First-principles data

| compound | symmetry | method | result |
|---|---|---|---|
| Cs$_3$Mo$_6$O$_2$(PO$_4$)$_2$(P$_2$O$_7$)$_4$ | P-1 | hybrid DFT (HSE06) | sizes of the largest moments within atomic spheres (Mo) 1.43 μB; sizes of the largest moments within atomic spheres (O) 0.17 μB |
| Ac$_2$ZnFeO$_6$ | C2/m | hybrid DFT (HSE06) | sizes of the largest moments within atomic spheres (Fe) 3.62 μB |
| Cu$_2$NiGeTe$_4$ | I-42m | hybrid DFT (HSE06) | sizes of the largest moments within atomic spheres (Ni) 0.98 μB |
| SrMn$_2$(P$_2$O$_7$)$_2$ | P-1 | hybrid DFT (HSE06) | sizes of the largest moments within atomic spheres (Mn) 3.31 μB |
| KNaCoBr$_4$ | P2$_1$/m | hybrid DFT (HSE06) | sizes of the largest moments within atomic spheres (Co) 2.60 μB |
| KBaMnCl5 | C2/c | hybrid DFT (HSE06) | sizes of the largest moments within atomic spheres (Mn) 4.35 μB |
| LiMgPtO4 | Imma | hybrid DFT (HSE06) | sizes of the largest moments within atomic spheres (Pt) 0.34 μB; sizes of the largest moments within atomic spheres (O) 0.24 μB |
| MnGaF$_5$ | C2/c | hybrid DFT (HSE06) | sizes of the largest moments within atomic spheres (Mn) 4.21 μB |
| Fr$_3$Os$_2$O$_8$ | R-3m | hybrid DFT (HSE06) | sizes of the largest moments within atomic spheres (Os) 0.52 μB; sizes of the largest moments within atomic spheres (O) 0.14 μB |
| Cs$_2$Li$_2$FeO$_4$ | P-1 | hybrid DFT (HSE06) | sizes of the largest moments within atomic spheres (Fe) 3.01 μB; sizes of the largest moments within atomic spheres (O) 0.14 μB |
| K3Ca2VF9 | P-3m1 | hybrid DFT (HSE06) | sizes of the largest moments within atomic spheres (V) 2.27 μB |
| Mn3Ti3Sb2O16 | P1 | hybrid DFT (HSE06) | sizes of the largest moments within atomic spheres (Mn) 3.34 μB |